Computed values

* β-Si3N4(0001) with 6.0 NH2 and 6.0 NH per nm², band of the Si-N stretch of NH bonded to Hf and Si (one mode per cell) at the reacting site after the step N-H* + Hf(NMe2)4 → N-Hf(NMe2)3* + HNMe2, 1.5 nm² cell: r2SCAN+rVV10 (remark: such values missed their lab check in r2SCAN+rVV10; the product may have lower forms) ω_harm 892 cm⁻¹
* OH-terminated amorphous SiO2 (4.1 OH nm⁻²), loss peak (mostly the rock of CH3 bonded to N) in the infrared difference spectrum (after less before, reacting groups only, field normal to the surface, 20 cm-1 line width) of the step O-H* + (O)2Hf(NEtMe)2* → (O)3Hf(NEtMe)* + HNEtMe (earlier: Hf(NEtMe)4 binds at O-H and loses NEtMe as HNEtMe, then the grafted group loses NEtMe as HNEtMe to another O-H), cell area 1.5 nm²: r2SCAN+rVV10 (remark: such values missed their lab check in r2SCAN+rVV10; one small patch, and a learned potential made the glass; the product may have lower forms) ω_harm 1233 cm⁻¹
* Ag in place of Cu at the Σ = 5 (310) symmetric tilt grain boundary (tilt axis [001]) in θ-CuAl2, A = 0.91 nm² per solute: RPBE (remark: not checked against measurements) change in Griffith work of interfacial separation per solute atom (Rice-Wang, negative if embrittling), solute at the energetically preferred site on either fracture surface -0.56 eV
* HZO (space group Pc, no. 7), Ga–Ta complex (Ga_Hf–Ta_Hf), polar orthorhombic phase, Hf and Zr in alternate (001) planes, charge +1, spin 1/2, about C1 symmetry, nucleus: O with 1 Hf at 2.03 Å, 1 Ga at 2.04 Å and 1 Zr at 2.16 Å, 2.53 Å from the atom with the most spin: r2SCAN on HSE06 geometries (remark: a lower, rearranged state exists; in a test radical the isotropic part was over 25% off the all-electron value) Fermi contact hyperfine coupling a_iso of ¹⁷O -24.5 MHz, ¹⁷O anisotropic HFCC A_aniso (A∥ = A_iso + 2A_aniso) -22.4 MHz
* MoH2Cp2 adsorbed on Mo(321) precovered with 1.8 (Cp) per nm², 1.67 nm² cell: r2SCAN+rVV10//rev-vdW-DF2 (remark: the same calculation in rev-vdW-DF2 missed its lab check on clean surfaces; an adsorbate's ring lies on the surface, and has nearly left its metal; an adsorbed state may be short-lived; it may split as it lands) ΔE_ads (negative for stable adsorption) -3.80 eV, adsorption energy penalty vs. the clean surface (positive = weaker binding) 1.26 eV
* 2H-phase MoTe2 (P63/mmc) with 2.08% Ge-for-Te substitution (dopant concentration 5.4×10²⁰ cm⁻³), bulk layered host at its undoped r2SCAN+rVV10 lattice constants, regularly spaced neutral dopants, without spin-orbit effects: LAK on r2SCAN+rVV10 geometries (remark: not checked against measurements) calculated dopant-induced band-gap change ΔEg between host-derived band edges 0.025 eV
* breaking of the germanium–germanium bond in GeH(GeH3)2-GeH3 (a molecular model of germanium) by the HF2⁻ anion with the NH4⁺ cation in water, 3 more waters included explicitly, 1 mol dm⁻³ etchant with its components already associated, proceeds directly with no adduct: ωB97M-V/SMD//B3LYP-D4 (remark: this method missed its lab check; rough, as its top isn't a saddle; ωB97M-V's barriers for Ge and SiGe are far above those from measured etch rates) contribution of the gas-phase electronic energy to Δ‡G at T = 25 °C 176.7 kJ mol⁻¹, solvation contribution to the Gibbs free energy of activation (implicit solvent, 25 °C) -65.4 kJ mol⁻¹, vibrational zero-point term in the activation Gibbs energy at T = 25 °C -2.5 kJ mol⁻¹, thermal enthalpy contribution to ΔG‡ at 25 °C 3.5 kJ mol⁻¹, entropy term (-TΔS) of the free energy barrier at 25 °C 44.3 kJ mol⁻¹
* one H2O inserted into the amorphous Ga2O3 network as either an intact molecule or a pair of hydroxyls, at a site beside a void where it rests at charge 0 as two hydroxyls, with O bonded to Ga at 1.82 Å, Ga at 2.08 Å, and O bonded to Ga at 1.88 Å, Ga at 1.98 Å: DD-PBE0 (remark: a learned potential made the glass; not checked against measurements, and a related check on crystals missed; one site in one model) energy of the hydroxyl pair with respect to the undissociated molecule -0.41 eV